Dy1 Hg6 (P4/mmm) by r2SCAN -> volume per atom 25 Å3/atom
O12 P6 V1 (R-3) by r2SCAN -> formation energy per atom -1.7 eV/atom
Sc1 Ti2 W1 (P4/mmm), non-spin-polarized by r2SCAN -> volume per atom 18 Å3/atom
Al1 C1 Dy1 O1 (P6_3mc) by r2SCAN (remark: 4f moments left out) -> total magnetic moment per atom 0.0 μB per atom
TmAl3C3 (P63/mmc) by HSE06 (remark: without LO-TO splitting) -> highest phonon wavenumber at q = 0 (without LO–TO splitting) 859 cm-1
Bi2 Pd2 Sr1 (P2_1/m) by G0W0@r²SCAN -> G0W0 electron lifetime at 2 eV 10.4 fs, mean free path for inelastic scattering of 2 eV electrons at the G0W0 level 6.6 nm, mean free path for inelastic scattering of 5 eV electrons at the G0W0 level 1.09 nm, inelastic lifetime τ of 2 eV holes in the G0W0 approximation 6.7 fs, hole IMFP at 2 eV (G0W0) 1.8 nm
NiTaO4 (I41md) by r²SCAN+U -> K_0 190 GPa
Mn1 Pd5 (P-62m) by r2SCAN (remark: the magnetic order is undecided) -> total magnetic moment per atom 0.9 μB per atom